Computed values

Sn4SiGe3 (R3m) was studied in r2SCAN+rVV10+SOC (remark: doubtful: it includes the strain energy of another functional's geometry), where its E_form equals 0.1 eV atom⁻¹.

Se4Sn2Te2Zr (P3m1) (under biaxial strain of -0.75% in the (0001) plane) was studied in LDA, where its V/N equals 26 A^3/atom.

AgGaGeO4 (I-4) (on the lattice of AgAlGeO4) was studied in HISS, where its calculated band gap Eg equals 3.8 eV.

Ge2Mn6Si (P-62m) was studied in MACE-MPA-0 (machine-learned potential) (remark: doubtful: it relaxed to a cell whose proportions differ from the given one's by over 8%), where its C44 equals 92.44 GPa, its νH equals 0.263, its longitudinal sound velocity vl (polycrystalline) equals 5.162 km s⁻¹, its isotropic aggregate VS equals 2.928 km s⁻¹ and its Debye temperature ΘD from the average sound velocity equals 411.7 K.

Within HISS, BrFr6IO2 (P-6m2) (remark: doubtful: it includes the strain energy of another functional's geometry) is found to have a ΔH_mix relative to Fr3OI (P63/mmc) and Fr3OBr (P63/mmc) of 2.024 meV per atom.

Within r2SCAN, orthorhombic perovskite InO3Y (under biaxial strain of -1.6% in the (010) plane) is found to have a lattice parameter along the a axis of 5.715 Å, a unit-cell edge length b of 8.309 Å, a c lattice constant of 5.396 Å, a calculated density of 6.525 g/cc, a nearest-neighbor distance averaged over all atoms of 2.152 Å and a shortest In nearest-neighbour distance of 2.112 Å.

Within MS-B86bl, Cu4IrMg2Pt (I4/mmm) is found to have a V/N of 13 A^3/atom.

Mg4SSe2Te (P-4m2) (uniaxial strain ∥ [110]: +0.8%) was studied in PBEsol, where its E_strained − E_unstrained equals 0.141 meV per atom and its uniaxial tensile stress (negative in compression) equals 0.214 GPa.

Within r2SCAN, TiNb2 (Cmmm) is found to have an average DOS within approximately ±0.2 eV of the Fermi level of 1.505 states/eV per atom.

Ba3Ge2O14SbSc3 (P321) was studied in r2SCAN (remark: without LO-TO splitting), where its highest phonon wavenumber at q = 0 (without LO–TO splitting) equals 815 1/cm.

Within PBEsol, Ga5InSb6 (Pmm2) is found to have a Hill shear modulus of 27.23 GPa, a polycrystalline Young's modulus (Hill) of 68.96 GPa, a νH of 0.266, an empirically predicted hardness HV of 4.112 GPa, a longitudinal sound velocity vl (polycrystalline) of 3.909 km s⁻¹ and an isotropic aggregate VS of 2.206 km s⁻¹.

Hf2CAs (P63/mmc) was studied in HSE06, where its average DOS within approximately ±0.2 eV of the Fermi level equals 0.370 states/eV per atom.